First-principles data

compound  space group  system  experiment  method  remark  result
(11-20) AlN surface  -  t<sub>film</sub> = 11.0 Å  bulk AlN (2H, P63mc): band gap 6.2 eV (300 K)  HSE  -  calculated band gap 4.2 eV
In<sub>4</sub>Te<sub>3</sub>S  -  free-standing 2D crystal  -  r2SCAN+D3(BJ)  doubtful  ionization potential 5.8 eV
MgZnBr4  P2/m  sheet, 1 layer  -  PBE+D3  doubtful  electron effective mass 0.51 m_e
LiSbTe<sub>2</sub>  #113  -  -  SevenNet-0 (machine-learned potential)  doubtful: it relaxed to a cell whose proportions differ from the given one's by over 8%  lowest optical phonon at the zone centre (negative if imaginary) 28.81 cm⁻¹
(100) PtTiSi<sub>2</sub> surface  #31  t<sub>film</sub> = 4.0 Å  -  GGA-PBE  -  mean distance to the nearest neighbour 2.463 Å; distance between the film's outermost nuclei 2.289 Å; shortest distance between two atoms 2.429 Å
(110) TaNb<sub>2</sub>CN<sub>2</sub> surface  #107  t<sub>film</sub> = 4.4 Å  -  GGA-PBEsol  -  surface energy 1.5 J/m2
Zn<sub>2</sub>Cd<sub>2</sub>TeSe<sub>3</sub>  #42  -  -  GGA-PBE  -  hole mass (harmonic mean over directions) 0.160 m_e; highest zone-centre vibration of the computed cell 188.6 cm⁻¹; energy of mixing from CdZnTe2 and CdZnSe2 in the P-4m2 structure 9.484 meV/atom
orthorhombic ZnSiN2  Pna21  (010) surface, 9.4 Å film  -  MACE-MPA-0 (machine-learned potential)  -  surface energy 2.1 J/m2
(11-20) InBP<sub>2</sub> surface  #160  t<sub>film</sub> = 5.4 Å  -  r2SCAN+rVV10  -  ionization potential 4.3 eV
Ga<sub>2</sub>SeS  #164  free-standing 2D crystal, number of layers: 2  -  PBE+D3(BJ)  -  cleavage energy 0.3 J/m2
CdNiCoGe  #99  -  -  MACE-MPA-0 (machine-learned potential)  -  formation energy -0.1 eV/atom
(11-20) Al<sub>2</sub>PAs surface  #166  t<sub>film</sub> = 16.4 Å  -  LDA  -  density of states within about 0.2 eV of the Fermi level 0.374 states/eV per atom
covellite CuS  #194  -  -  GGA-PBEsol  -  density of states within about 0.4 eV of the Fermi level 0.303 states/eV per atom
Zn<sub>2</sub>MgO<sub>3</sub>  #36  Ni substitutional on Zn (site 2 of 2), substituted fraction x = 1/8  -  r2SCAN+rVV10  -  calculated gap between filled and empty levels 0.893 eV
ZnSnTe<sub>2</sub>  #160  free-standing 2D crystal, number of layers: 2  -  PBE+D3(BJ)  -  calculated band gap 0.3 eV
Ga<sub>3</sub>InP<sub>2</sub>As<sub>2</sub>  #1  -  -  PBE+D3(BJ)  -  volume 23 Å³/atom